Computed values

[r2SCAN-D4//ωB97X-D3(BJ)] the product complex of the gas-phase ligand exchange Al(CH3)2Cl + TiCl4 → Al(CH3)Cl2 + Ti(CH3)Cl3, singlet (remark: not checked against measurements): enthalpy at 298 K relative to the separated reactants = -56.8 kJ/mol
[ωB97X-D3(BJ)] gaseous Ir(SiH2Cl)(hfac)Cl(CO), hfac: hexafluoroacetylacetonate: dipole moment = 1.97 D
[transition-state theory with Eckart tunneling on PBE0-D3(BJ)//ωB97X-D3(BJ)] the gas-phase abstraction Ru(dmbd)(CO)3 + O → Ru(CH3C(CH2)C(CH2)CH2)(CO)3 + OH, dmbd: 2,3-dimethylbutadiene (remark: not checked against measurements; in ωB97M-V at 300 °C it's limited by collisions, so only an upper bound; overstated, as the saddle lies below the reactants; the pair may be trapped as a complex): log10 of the rate constant in cm³ molecule⁻¹ s⁻¹ (100 °C, high-pressure limit) = -9.2, log10 of the rate constant in cm³ molecule⁻¹ s⁻¹ (200 °C, high-pressure limit) = -9.2, log10 of the rate constant in cm³ molecule⁻¹ s⁻¹ (300 °C, high-pressure limit) = -9.2, log10 of the rate constant in cm³ molecule⁻¹ s⁻¹ (400 °C, high-pressure limit) = -9.1
[PBE0-D3(BJ)/SMD//B3LYP-D4] reaction of F⁻ with SiF2-NH in ring SiF2NH(SiH2NH) in water, cleaving the Si-N bond (cluster model of silicon nitride), 3 further explicit waters, etchant at 1 mol/L, associative path (remark: this method missed its lab check): Gibbs energy of the reactant complex relative to the separated reactants (25 °C) = 29.7 kJ/mol, Gibbs energy of the first transition state relative to the separated reactants (Si-F forms, 25 °C) = 34.0 kJ/mol, Gibbs energy of the first intermediate relative to the separated reactants (adduct, 25 °C) = -13.2 kJ/mol, Gibbs energy of the second transition state relative to the separated reactants (H transfer, 25 °C) = 2.3 kJ/mol, Gibbs energy of the second intermediate relative to the separated reactants (adduct, 25 °C) = -4.3 kJ/mol, Gibbs energy of the third intermediate relative to the separated reactants (adduct, 25 °C) = -4.7 kJ/mol
[r2SCAN+rVV10] Mo(110) (clean), band of the rock of CH2 bonded to C and three Mo (one mode per cell) at the reacting site after the step Et* → CH2=CH2* + H* (earlier: Et is adsorbed alone), 1.1 nm² cell (remark: the product may have lower forms): share of the named motion in the band = 63 %
[LAK on r2SCAN geometries] amorphous GaZnO_x (Ga/Zn = 5/1), O atom (bonded to 1 Ga and 2 Zn; 3.95 Å from the defect) at an O vacancy holding two H (charge 0; as two H on metals; the missing O was bonded to 3 Ga; nearest metals Ga at 1.7 Å, Ga at 1.9 Å, Ga at 2.3 Å, Ga at 3.3 Å and Ga at 3.4 Å) (remark: such values missed their lab check; a learned potential made the glass): quadrupole coupling C_Q of ¹⁷O = 5.17 MHz
[r2SCAN] amorphous In-Ga-Zn oxide (In:Ga:Zn = 2:1:3), O atom (bonded to 2 In and 1 Ga; 3.26 Å from the defect) at an O vacancy (charge 0; the missing O was bonded to 2 In, 1 Ga and 1 Zn; nearest metals In at 1.7 Å, Zn at 1.9 Å, Ga at 2.1 Å, In at 2.7 Å and Zn at 3.7 Å) (remark: not checked against measurements; a learned potential made the glass; with the core hole its sign may differ): initial-state O 1s binding-energy shift (relative to its element's mean in the defect-free film) = 0.26 eV, initial-state O 1s binding-energy shift (relative to the same atom without the defect) = 0.17 eV
[r2SCAN] amorphous GaZnO_x (Ga/Zn = 2/1), O atom (bonded to 2 Ga and 2 Zn; to 2 Ga and 1 Zn without the defect; 3.00 Å from the defect) at interstitial H (charge -1; as H on metal; nearest metals Ga at 1.6 Å, Ga at 2.7 Å, Zn at 2.8 Å, Zn at 3.0 Å and Ga at 3.0 Å) (remark: such values missed their lab check; a learned potential made the glass; usually not the lowest form at this charge; includes a lasting rearrangement of the glass): quadrupole coupling C_Q of ¹⁷O = -2.06 MHz, field-gradient asymmetry η = 0.47
[r2SCAN on r2SCAN+rVV10 geometries] bare C54-TiSi2(001), N atom (in C6H18N3Ti; bonded to 2 C and Ti, and to Ti of the surface; one of 2 alike) of reacted TiCp(NMe2)3 (split into C6H18N3Ti (on Si and Ti) and C5H5 (on Ti)), coverage 0.64 per nm² (remark: the thin slab distorts; the surface is metastable, as it has a lower form; other products may be lower): Bader charge of N (ground state) = -1.28 e, Bader charge of N (with the core hole, counting its charge) = -1.21 e, adsorbate's gain of Bader electrons with the core hole (which overstates the charge transfer) = 0.63, range of the initial-state N 1s shifts over the like atoms (highest less lowest) = 0.18 eV
[r2SCAN on r2SCAN+rVV10 geometries] Ta(110) (clean surface), surface Ta atom (bonded to H and 10 Ta, and to O of the adsorbate; 0.1 Å above the adsorbate-free surface's top heavy atom) beside reacted iPrOH (split into C3H7O (on Ta) and H (on Ta)), coverage 0.81 per nm² (remark: other products may be lower): Bader charge of Ta (ground state) = 0.39 e, Bader charge of Ta (with the core hole, counting its charge) = -0.30 e
[r2SCAN+rVV10//rev-vdW-DF2] SiCl2N(C(CH3)(NCH3))(CH3) on the CoSi2(110) surface terminated by both Co and Si (remark: the same calculation in rev-vdW-DF2 missed its lab check): formation energy (against CH4(g), NH3(g), SiH4(g), HCl(g) and H2(g)) = 0.43 eV
[r2SCAN on r2SCAN+rVV10 geometries] Ir(111), with a quarter layer of O in fcc hollows (2×2), surface Ir atom (bonded to 9 Ir, and to N of the adsorbate; 1.2 Å below the adsorbate-free surface's top heavy atom) beside intact adsorbed MeNH2, coverage 0.98 per nm²: Bader charge of Ir (ground state) = 0.12 e, Bader charge of Ir (with the core hole, counting its charge) = -0.04 e
[PBE0-D3(BJ) on r2SCAN+rVV10 geometries] Zn2SiO4 in the amorphous state, reaction Si-O + NH3 → Si-NH2 + H-O of one molecule with one Si-O bond, mean over 3 typical bonds (remark: barely checked against measurements; a learned potential made the glass; probably about 0.2 eV too low, to judge by coupled cluster on molecules; the search is unsure in glasses with a metal; at some sites the attacked bond doesn't fully break; at some sites a higher saddle may lie on the way): transition-state energy (relative to the free gas and the empty glass) = 2.00 eV
[LAK on r2SCAN geometries] amorphous multicomponent oxide with In, Ga and Zn cations in a mole ratio of 1:2:1, Ga atom (bonded to 4 O; to 5 O without the defect; 3.40 Å from the defect) at interstitial H (charge -1; as H on metal; nearest metals In at 1.7 Å, Ga at 1.8 Å, Ga at 2.5 Å, Zn at 3.1 Å and Ga at 3.4 Å) (remark: such values missed their lab check; a learned potential made the glass; usually not the lowest form at this charge; includes a lasting rearrangement of the glass): quadrupole coupling C_Q of ⁷¹Ga = 18.4 MHz
[r2SCAN+rVV10 on rescaled rev-vdW-DF2 geometries] subsurface interstitial P under the Si/Ti-terminated Ti5Si3(0001) surface, 2.1 P atoms/nm², most stable site 2.15 to 4.3 Å deep (remark: the same calculation in rev-vdW-DF2 missed its lab check on pure metals; the slab may have a lower magnetic state): absorption energy (P taken from gaseous PH3 minus 3/2 H2, negative if exothermic) = -2.50 eV, energy relative to P on the surface = -0.46 eV
[r2SCAN with semicore states] amorphous In-Ga-Zn oxide (In:Ga:Zn = 1:1:4), O atom (bonded to 1 In and 3 Zn at 1.95 to 2.21 Å), defect-free, quenched sample 6 (remark: such values missed their lab check; a learned potential made the glass): quadrupole coupling C_Q of ¹⁷O = -1.88 MHz
[HSE06] vacant In site near the boundary between Al2O3 and In0.5Ga0.5As(110), 2.6 Å into the In0.5Ga0.5As from interface 2, the lower (110) face of In0.5Ga0.5As against Al2O3, at a site bonded to 4 As (remark: one site in one model; one charge is only metastable; the defect moves or rebonds away from this site; includes a wider rearrangement of the stack; this method missed its lab check; includes rebonding): vertical level above valence band of In0.5Ga0.5As (charge +1 to 0) = 1.34 eV, relaxation energy after the vertical transition (charge +1 to 0) = 0.45 eV, vertical level above valence band of In0.5Ga0.5As (charge 0 to +1) = -0.02 eV, relaxation energy after the vertical transition (charge 0 to +1) = 0.91 eV, mass-weighted displacement ΔQ between the charge states (+1/0) = 9.0 amu^½ Å
[LAK on r2SCAN geometries] amorphous multicomponent oxide with In, Ga and Zn cations in a mole ratio of 3:2:1, In atom (bonded to 6 O at 2.02 to 2.50 Å), defect-free, quenched sample 5 (remark: such values missed their lab check, which had only other elements; a learned potential made the glass): quadrupole coupling C_Q of ¹¹⁵In = -283 MHz
[rev-vdW-DF2//r2SCAN+rVV10] (0001)-oriented LaF3 surface, ligand transfer F* + HI → I* + HF, which hands I to a top La atom (originally bonded to 9 F), 1.33 nm² cell (remark: not checked against measurements): energy of the most strongly bound state found (relative to the separated reactants) = -0.62 eV
[rev-vdW-DF2] reaction Rh(hfac)(CO)2* → Rh(CF3C(O)CC(CF3)O)(CO)2* + H* on Rh(111) precovered with 10.2 Si per nm², 1.57 nm² cell, hfac: hexafluoroacetylacetonate (remark: the barrier may be too high, as the path starts above the reactants' lowest state; the surface itself rearranges): C-H distance in the transition state (breaking bond) = 1.55 Å, magnitude of the transition state's imaginary frequency (rigid slab) = 912 cm-1, net Bader charge on the adsorbate in the transition state = -2.84 e, zero-point correction to the forward barrier = -0.20 eV
[PBEsol on r2SCAN geometries] HfN (space group Fm-3m), dissolved Sc, rich limits set by the pure elements or spontaneous vacancies, ignoring other compounds (remark: the same calculation in r2SCAN missed its lab check): equilibrium activation energy of diffusion by Hf vacancies, from its most stable site (Hf-rich) = 6.72 eV, equilibrium activation energy of diffusion by Hf vacancies, from its most stable site (N-rich) = 4.82 eV
[optB88-vdW//rev-vdW-DF2] *HCHO → *CH2 + *O on C2H5*-precovered Ru(0001), 5.9 C2H5* nm⁻², 1.02 nm² cell (remark: the same calculation in rev-vdW-DF2 missed its lab check on clean surfaces' barriers; the layer rearranges into a higher form than its reference, and a lower one may exist): reverse activation barrier from the separately adsorbed products = 1.81 eV
[HSE06] a Si dangling bond (backed by two O and one Si) with added CH3 near the interface of SiO2 on Si(001) (model 2), 0.9 Å into the amorphous SiO2 from interface 1 (remark: one site in one model; a nearby site is lower; a lower state of another sort isn't counted; the site was built around H, so may be tight; a lower structure may be missing; its depth differs with its charge; not checked against measurements): binding energy (positive if bound) relative to a free CH3 radical (charge 0 before and after) = 3.43 eV
[PBEsol] (Ga, F) co-substituted perovskite BaZrO3 (1 Ga on Zr sites and 1 F on O sites per 8 formula units), lowest arrangement found, stress-free, space group P1, pseudocubic axes a ≤ b ≤ c (remark: the same calculation in r2SCAN+rVV10 missed its lab check; functionals disagree on whether it's polar; the cell is polar, so this may be a frozen ferroelectric's response; its symmetry isn't settled): soft-mode frequency along a = 112 cm-1, soft-mode frequency along b = 111 cm-1, soft-mode frequency along c = 95 cm-1, soft-mode share of the ionic permittivity along a = 0.36, soft-mode share of the ionic permittivity along b = 0.17, soft-mode share of the ionic permittivity along c = 0.14
[PBEsol] TiN (space group No. 225), kink in a ledge lying along [010] on the (100) surface plane, unreconstructed, from the vicinal (13 -1 3) surface with kinks 6.3 Å apart and terraces 9.1 Å wide, the sort of kink that has 0.5 fewer N atoms than the crystal and its terraces would have: lowering of the kink energy by relaxation = 69 meV, number of missing neighbours per kink (within 2.53 Å, beyond the straight step's) = 1
[r2SCAN+rVV10] bare, unpassivated (110) GaAs, I atom (bonded to Ga of the surface) of reacted SiH2I2 (split into H2ISi (on As) and I (on Ga)), coverage 0.74 per nm² (remark: other products may be lower): bond length I-Ga (to the surface) = 2.55 Å, height above the adsorbate-free surface's top heavy atom = 2.0 Å
[HSE06] N_i point defect near the SiO2-on-Si3N4 interface, 1.1 Å into the amorphous SiO2 from interface 2, bonded to 1 N + 1 Si at charge +1, bonded to 3 Si at charge -3 (remark: one site in one model; its depth differs with its charge): net spin moment (charge state +1) = 0.00 μB, length of the N atom's shortest bond, to N (charge state +1) = 1.227 Å, intrinsic atomic orbital (IAO) charge of the N atom (charge state +1) = -0.34 e
[rev-vdW-DF2] parallel bilayer of H-WTe2 on GaS in AbbA BcB stacking, sites lettered from the bottom, anions in capitals, strained to a common lattice (remark: not checked against measurements; sensitive to the choice of valence shells): interlayer spacing between the facing atomic planes = 3.359 Å
[ωB97X-D3(BJ)] the gas-phase protolysis RuCl4 + N2H4 → Ru(NH2NH)Cl3 + HCl (remark: a ground state's spin is unsure): activation entropy at 298 K and 1 bar (from separated reactants, triplet path) = -161.7 J/(mol K), zero-point contribution to the activation enthalpy (from separated reactants, triplet path) = -5.0 kJ/mol
[transition-state theory on HSE06-D3(BJ)//r2SCAN+rVV10] zinc-blende-structure ZnS(110) with one H2S on each top Zn, two intact for every one split into SH and H, reaction S-H* + TiCl4 → S-TiCl3* + HCl (first ligand exchange), 1.22 nm² cell (remark: r2SCAN+rVV10 missed its lab check on barriers; the reference surface relaxed to a lower form): log10 of the rate of crossing the barrier in s⁻¹ (from the gas at 1 Torr, per free site, 100 °C) = 1.0, log10 of the rate of crossing the barrier in s⁻¹ (from the gas at 1 Torr, per free site, 200 °C) = 1.0, log10 of the rate of crossing the barrier in s⁻¹ (from the gas at 1 Torr, per free site, 300 °C) = 0.9, log10 of the rate of crossing the barrier in s⁻¹ (from the gas at 1 Torr, per free site, 400 °C) = 1.0, log10 of the rate constant of crossing the barrier in s⁻¹ (from the adsorbed state, 100 °C) = 2.6, log10 of the rate constant of crossing the barrier in s⁻¹ (from the adsorbed state, 200 °C) = 4.7
[transition-state theory with Eckart tunneling on ωB97M-V//ωB97X-D3(BJ)] gas-phase abstraction pathway from ScBr3 + GeH3 to ScBr2 + GeH3Br (remark: not checked against measurements; in ωB97M-V at 300 °C it's limited by the products' separation, so only an upper bound; a lower saddle may exist; overstated, as the saddle lies below the reactants): log10 of the rate constant in cm³ molecule⁻¹ s⁻¹ (100 °C, high-pressure limit) = -18.3, log10 of the rate constant in cm³ molecule⁻¹ s⁻¹ (200 °C, high-pressure limit) = -16.5, log10 of the rate constant in cm³ molecule⁻¹ s⁻¹ (300 °C, high-pressure limit) = -15.2, log10 of the rate constant in cm³ molecule⁻¹ s⁻¹ (400 °C, high-pressure limit) = -14.4
[r2SCAN] cubic BAs (space group F-43m), C migration by the interstitial mechanism, path: the lowest for long-range travel, charge 0 (remark: a change of spin could lower the barrier; not checked against measurements): lowest principal value of the saddle's elastic dipole less the ground state's orientation average (positive if it expands the crystal) = -7.8 eV, middle principal value of the saddle's elastic dipole less the ground state's orientation average (positive if it expands the crystal) = -4.9 eV, highest principal value of the saddle's elastic dipole less the ground state's orientation average (positive if it expands the crystal) = 13.9 eV